Simulation summary

compound  symmetry  case  method  remark  result
a-InGaZnO4 at a low density of 4.75 g/cm³  -  O atom (neighbours Ga at 1.89 Å (which has 4 O), In at 2.10 Å (4 O), In at 2.14 Å (3 O); 2.63 Å from the defect) at an O vacancy holding one H (charge 0; as H on metal; the missing O was bonded to 2 In and 1 Ga; nearest metals Ga at 1.6 Å, In at 2.3 Å, In at 3.2 Å, Ga at 3.3 Å and In at 3.6 Å)  HSE06 on r2SCAN geometries  a learned potential made the glass; this form is never the stable one in HSE06  net s spin on the atom (in its PAW sphere) 0.013 electrons; net p spin on the atom (in its PAW sphere) 0.058 electrons
tetragonal Hf2 Zn1  I4/mmm  -  rev-vdW-DF2  -  volume 19.5 Å³/atom